Simulation summary

| compound | system | functional | remark | result |
|---|---|---|---|---|
| adsorbed SiF on the (321) surface of molybdenum | periodic surface cell of 1.11 square nanometres | r2SCAN+rVV10//rev-vdW-DF2 | at best metastable in rev-vdW-DF2; a forced packing, past saturation | mean formation energy per adsorbate (12.6 per nm², against HF(g), SiH4(g) and H2(g)) -2.37 eV |
| I adlayer on the mixed Al/Rh-terminated RhAl(110) surface | periodic surface cell of 1.01 square nanometres | RPBE//rev-vdW-DF2 | not checked against measurements; at best metastable in rev-vdW-DF2 | mean formation energy per adsorbate (8.9 per nm², against I2(g)) -0.47 eV |
| an adlayer of atomic H on Ni(111) | 0.85 nm² cell | RPBE//rev-vdW-DF2 | not checked against measurements | mean formation energy per adsorbate (1.2 per nm², against H2(g)) -0.38 eV; mean formation energy per adsorbate (4.7 per nm², against H2(g)) -0.40 eV; mean formation energy per adsorbate (7.1 per nm², against H2(g)) -0.41 eV; mean formation energy per adsorbate (9.4 per nm², against H2(g)) -0.40 eV; mean formation energy per adsorbate (11.8 per nm², against H2(g)) -0.39 eV; mean formation energy per adsorbate (14.2 per nm², against H2(g)) -0.38 eV |
| SiH₃ overlayer on C54 TiSi₂(131) (mixed Si/Ti termination, a < b < c) | periodic surface cell of 1.11 square nanometres | r2SCAN+rVV10//rev-vdW-DF2 | not checked against measurements | mean formation energy per adsorbate (0.9 per nm², against SiH4(g) and H2(g)) -1.58 eV; mean formation energy per adsorbate (1.8 per nm², against SiH4(g) and H2(g)) -1.50 eV; mean formation energy per adsorbate (2.7 per nm², against SiH4(g) and H2(g)) -1.42 eV; mean formation energy per adsorbate (3.6 per nm², against SiH4(g) and H2(g)) -1.21 eV; mean formation energy per adsorbate (4.5 per nm², against SiH4(g) and H2(g)) -1.10 eV; mean formation energy per adsorbate (5.4 per nm², against SiH4(g) and H2(g)) -1.04 eV |
| adlayer of dmap on Ni-terminated δ-Ni2Si(100) (axes b < a < c) | 1.57 nm² cell, dmap: 1-dimethylamino-2-propoxide | RPBE//rev-vdW-DF2 | not checked against measurements; a forced packing, past saturation | mean formation energy per adsorbate (3.8 per nm², against CH4(g), H2O(g), NH3(g) and H2(g)) 6.91 eV |
| Rh(211) bearing a Cp adlayer | periodic surface cell of 1.78 square nanometres | optB88-vdW//rev-vdW-DF2 | not checked against measurements | mean formation energy per adsorbate (3.9 per nm², against CH4(g) and H2(g)) 4.44 eV; mean formation energy per adsorbate (4.5 per nm², against CH4(g) and H2(g)) 4.74 eV |
| NH₂ adlayer on the Si-terminated MoSi₂(112) surface (tetragonal phase) | periodic surface cell of 1.24 square nanometres | rev-vdW-DF2 | not checked against measurements; the surface itself rearranges; may be far too high, as forms that rebuild the surface were set aside | mean formation energy per adsorbate (16.1 per nm², against NH3(g) and H2(g)) -0.19 eV |
| C adatoms on the Al-terminated (110) surface of γ-TiAl | periodic surface cell of 1.37 square nanometres | r2SCAN+rVV10//rev-vdW-DF2 | not checked against measurements; the surface itself rearranges; the slab's lower magnetic state isn't used | mean formation energy per adsorbate (2.2 per nm², against CH4(g) and H2(g)) 1.38 eV; mean formation energy per adsorbate (11.0 per nm², against CH4(g) and H2(g)) 1.48 eV; mean formation energy per adsorbate (11.7 per nm², against CH4(g) and H2(g)) 1.48 eV |
| surface-bound CH₃O on the mixed Co/Si-terminated (100) plane of CoSi | periodic surface cell of 1.17 square nanometres | r2SCAN+rVV10//rev-vdW-DF2 | not checked against measurements; the surface itself rearranges; at best metastable in rev-vdW-DF2; the energy of spin polarization is rev-vdW-DF2's; may be far too high, as forms that rebuild the surface were set aside; the slab's lower magnetic state isn't used | mean formation energy per adsorbate (12.8 per nm², against CH4(g), H2O(g) and H2(g)) 1.41 eV |
| adlayer of iPr-amd on Si-terminated NiSi2(111) | 1.54 nm² cell, iPr-amd: N,N'-diisopropylacetamidinate | optB88-vdW//rev-vdW-DF2 | not checked against measurements | mean formation energy per adsorbate (0.7 per nm², against CH4(g), NH3(g) and H2(g)) 5.15 eV; mean formation energy per adsorbate (1.3 per nm², against CH4(g), NH3(g) and H2(g)) 5.11 eV; mean formation energy per adsorbate (2.0 per nm², against CH4(g), NH3(g) and H2(g)) 5.45 eV; mean formation energy per adsorbate (2.6 per nm², against CH4(g), NH3(g) and H2(g)) 5.70 eV |
| overlayer of CH₂CHCH₂ on Si-terminated MnP-type RhSi(011) (axes b < a < c) | periodic surface cell of 1.58 square nanometres | rev-vdW-DF2 | not checked against measurements | mean formation energy per adsorbate (0.6 per nm², against CH4(g) and H2(g)) 2.16 eV; mean formation energy per adsorbate (1.9 per nm², against CH4(g) and H2(g)) 2.20 eV; mean formation energy per adsorbate (2.5 per nm², against CH4(g) and H2(g)) 2.24 eV; mean formation energy per adsorbate (3.8 per nm², against CH4(g) and H2(g)) 2.36 eV; mean formation energy per adsorbate (4.4 per nm², against CH4(g) and H2(g)) 2.40 eV; mean formation energy per adsorbate (5.1 per nm², against CH4(g) and H2(g)) 2.51 eV |
| an adlayer of CHC on Si/Ti-terminated Ti5Si3(0001) | 1.44 nm² cell | rev-vdW-DF2 | not checked against measurements | mean formation energy per adsorbate (4.2 per nm², against CH4(g) and H2(g)) 2.03 eV |
| EtCp-covered Ru(101̄1) | periodic surface cell of 1.59 square nanometres | rev-vdW-DF2 | not checked against measurements | mean formation energy per adsorbate (0.6 per nm², against CH4(g) and H2(g)) 4.23 eV; mean formation energy per adsorbate (1.3 per nm², against CH4(g) and H2(g)) 4.36 eV; mean formation energy per adsorbate (1.9 per nm², against CH4(g) and H2(g)) 4.46 eV; mean formation energy per adsorbate (2.5 per nm², against CH4(g) and H2(g)) 4.49 eV; mean formation energy per adsorbate (3.2 per nm², against CH4(g) and H2(g)) 4.95 eV; mean formation energy per adsorbate (3.8 per nm², against CH4(g) and H2(g)) 5.26 eV |
| adlayer of Cp on Ni/Si-terminated NiSi(010) (axes b < a < c) | periodic surface cell of 1.73 square nanometres | RPBE//rev-vdW-DF2 | not checked against measurements | mean formation energy per adsorbate (0.6 per nm², against CH4(g) and H2(g)) 5.56 eV; mean formation energy per adsorbate (1.2 per nm², against CH4(g) and H2(g)) 5.88 eV; mean formation energy per adsorbate (1.7 per nm², against CH4(g) and H2(g)) 5.97 eV; mean formation energy per adsorbate (2.3 per nm², against CH4(g) and H2(g)) 6.14 eV; mean formation energy per adsorbate (2.9 per nm², against CH4(g) and H2(g)) 6.48 eV; mean formation energy per adsorbate (3.5 per nm², against CH4(g) and H2(g)) 6.84 eV |
| CH₃C adlayer/TiSi(210) (Si-terminated, b < c < a) | periodic surface cell of 0.97 square nanometres | RPBE//rev-vdW-DF2 | not checked against measurements; a forced packing, past saturation | mean formation energy per adsorbate (11.3 per nm², against CH4(g) and H2(g)) 3.83 eV |
| overlayer of NH₂ on Si-terminated CoSi₂(111) | periodic surface cell of 1.12 square nanometres | rev-vdW-DF2 | not checked against measurements; the surface itself rearranges | mean formation energy per adsorbate (9.9 per nm², against NH3(g) and H2(g)) -0.60 eV; mean formation energy per adsorbate (11.7 per nm², against NH3(g) and H2(g)) -0.54 eV; mean formation energy per adsorbate (12.6 per nm², against NH3(g) and H2(g)) -0.44 eV; mean formation energy per adsorbate (16.1 per nm², against NH3(g) and H2(g)) 0.00 eV |
| molybdenum adatom layer on the silicon-terminated Mo₅Si₃(110) surface | periodic surface cell of 1.01 square nanometres | rev-vdW-DF2 | not checked against measurements; lies above a mixture of thinner and denser layers in rev-vdW-DF2 | mean formation energy per adsorbate (4.0 per nm², against Mo(s)) 1.08 eV; mean formation energy per adsorbate (6.0 per nm², against Mo(s)) 0.92 eV; mean formation energy per adsorbate (8.0 per nm², against Mo(s)) 0.86 eV; mean formation energy per adsorbate (9.9 per nm², against Mo(s)) 0.78 eV; mean formation energy per adsorbate (11.9 per nm², against Mo(s)) 0.65 eV |
| an adlayer of acac on Ir(211) | 1.09 nm² cell, acac: acetylacetonate | rev-vdW-DF2 | not checked against measurements | mean formation energy per adsorbate (0.9 per nm², against CH4(g), H2O(g) and H2(g)) 3.18 eV; mean formation energy per adsorbate (1.8 per nm², against CH4(g), H2O(g) and H2(g)) 3.24 eV; mean formation energy per adsorbate (2.7 per nm², against CH4(g), H2O(g) and H2(g)) 3.60 eV; mean formation energy per adsorbate (3.7 per nm², against CH4(g), H2O(g) and H2(g)) 4.20 eV |
| adlayer of TaCp on Si-terminated TaSi2(10-12) | periodic surface cell of 2.04 square nanometres | optB88-vdW//rev-vdW-DF2 | not checked against measurements; the surface itself rearranges | mean formation energy per adsorbate (2.0 per nm², against Ta(s), CH4(g) and H2(g)) 3.74 eV; mean formation energy per adsorbate (2.5 per nm², against Ta(s), CH4(g) and H2(g)) 3.79 eV; mean formation energy per adsorbate (2.9 per nm², against Ta(s), CH4(g) and H2(g)) 3.93 eV; mean formation energy per adsorbate (3.4 per nm², against Ta(s), CH4(g) and H2(g)) 4.12 eV |
| layer of OH adsorbates on the mixed Sc–Si termination of ScSi(010) (axis convention c < a < b) | periodic surface cell of 1.16 square nanometres | optB88-vdW//rev-vdW-DF2 | not checked against measurements; the surface itself rearranges; may be far too high, as forms that rebuild the surface were set aside | mean formation energy per adsorbate (14.6 per nm², against H2O(g) and H2(g)) -1.51 eV; mean formation energy per adsorbate (15.5 per nm², against H2O(g) and H2(g)) -1.41 eV |
| adlayer of Cp on Mo/N-terminated β-Mo2N(001) | periodic surface cell of 1.08 square nanometres | optB88-vdW//rev-vdW-DF2 | not checked against measurements | mean formation energy per adsorbate (0.9 per nm², against CH4(g) and H2(g)) 3.91 eV; mean formation energy per adsorbate (1.9 per nm², against CH4(g) and H2(g)) 3.90 eV; mean formation energy per adsorbate (2.8 per nm², against CH4(g) and H2(g)) 4.10 eV; mean formation energy per adsorbate (3.7 per nm², against CH4(g) and H2(g)) 4.28 eV; mean formation energy per adsorbate (4.6 per nm², against CH4(g) and H2(g)) 4.81 eV |
| an adlayer of NH on Si-terminated Mo3Si(110) | 1.35 nm² cell | RPBE//rev-vdW-DF2 | not checked against measurements | mean formation energy per adsorbate (0.7 per nm², against NH3(g) and H2(g)) 0.12 eV; mean formation energy per adsorbate (3.0 per nm², against NH3(g) and H2(g)) 0.09 eV; mean formation energy per adsorbate (5.9 per nm², against NH3(g) and H2(g)) 0.09 eV; mean formation energy per adsorbate (8.9 per nm², against NH3(g) and H2(g)) 0.19 eV |
| cobalt (0001) substrate carrying an adsorbed layer of atomic boron | periodic surface cell of 0.85 square nanometres | optB88-vdW//rev-vdW-DF2 | not checked against measurements; lies above a mixture of thinner and denser layers in rev-vdW-DF2; may be far too high, as forms that rebuild the surface were set aside | mean formation energy per adsorbate (12.9 per nm², against BH3(g) and H2(g)) -0.94 eV |
| tungsten (110) substrate carrying an adsorbed layer of atomic hydrogen | periodic surface cell of 1.14 square nanometres | optB88-vdW//rev-vdW-DF2 | - | mean formation energy per adsorbate (16.7 per nm², against H2(g)) -0.62 eV; mean formation energy per adsorbate (22.0 per nm², against H2(g)) -0.46 eV; mean formation energy per adsorbate (23.7 per nm², against H2(g)) -0.40 eV |
| carbon adatom layer on the silicon-terminated NbSi₂(101̄2) surface | periodic surface cell of 1.53 square nanometres | RPBE//rev-vdW-DF2 | not checked against measurements | mean formation energy per adsorbate (0.7 per nm², against CH4(g) and H2(g)) 2.16 eV |
| an adlayer of atomic C on Al-terminated Al3Ta(110) | 1.4 nm² cell | RPBE//rev-vdW-DF2 | not checked against measurements; the surface itself rearranges | mean formation energy per adsorbate (9.3 per nm², against CH4(g) and H2(g)) 2.47 eV; mean formation energy per adsorbate (10.0 per nm², against CH4(g) and H2(g)) 2.47 eV |
| OH* adlayer on ε-TaN(101̄1) (N termination) | periodic surface cell of 1.12 square nanometres | optB88-vdW//rev-vdW-DF2 | not checked against measurements | mean formation energy per adsorbate (0.9 per nm², against H2O(g) and H2(g)) -2.21 eV; mean formation energy per adsorbate (3.6 per nm², against H2O(g) and H2(g)) -2.22 eV; mean formation energy per adsorbate (5.4 per nm², against H2O(g) and H2(g)) -2.00 eV; mean formation energy per adsorbate (7.1 per nm², against H2O(g) and H2(g)) -1.91 eV; mean formation energy per adsorbate (8.9 per nm², against H2O(g) and H2(g)) -1.81 eV; mean formation energy per adsorbate (10.7 per nm², against H2O(g) and H2(g)) -1.65 eV |
| atomic Zr(ads) layer on ZrSi₂(021) (Si-term., c < a < b) | periodic surface cell of 0.92 square nanometres | RPBE//rev-vdW-DF2 | not checked against measurements; the surface itself rearranges; at best metastable in rev-vdW-DF2; may be far too high, as forms that rebuild the surface were set aside | mean formation energy per adsorbate (13.1 per nm², against Zr(s)) 0.00 eV |
| adlayer of atomic N on Si-terminated PtSi(011) (axes b < a < c) | periodic surface cell of 1.58 square nanometres | optB88-vdW//rev-vdW-DF2 | not checked against measurements; the surface itself rearranges; may be far too high, as forms that rebuild the surface were set aside | mean formation energy per adsorbate (0.6 per nm², against N2(g)) 0.61 eV |
| Cl adlayer on the mixed Al/Co-terminated CoAl(110) surface | periodic surface cell of 0.91 square nanometres | RPBE//rev-vdW-DF2 | not checked against measurements; at best metastable in rev-vdW-DF2 | mean formation energy per adsorbate (13.2 per nm², against Cl2(g)) -0.87 eV |
| phosphorus adatom layer on the aluminum-terminated RuAl(100) surface | periodic surface cell of 1.07 square nanometres | rev-vdW-DF2 | not checked against measurements; at best metastable in rev-vdW-DF2 | mean formation energy per adsorbate (14.9 per nm², against PH3(g) and H2(g)) -0.42 eV |
| Pt(111) surface with a layer of adsorbed MeCp ligands | periodic surface cell of 1.29 square nanometres | optB88-vdW//rev-vdW-DF2 | not checked against measurements; a forced packing, past saturation | mean formation energy per adsorbate (3.9 per nm², against CH4(g) and H2(g)) 5.68 eV |